We ran DFT (r2SCAN) on Na₂MoO₄ (Fd-3m, No. 227) and found that its crystal cohesive energy is 4.97 eV atom⁻¹.
When B2 CsBr is calculated with r2SCAN+D4, the zone-centre transverse optical phonon frequency is 71.9 cm^-1. Measurements on it find a zone-centre TO phonon of 73.8 cm⁻¹.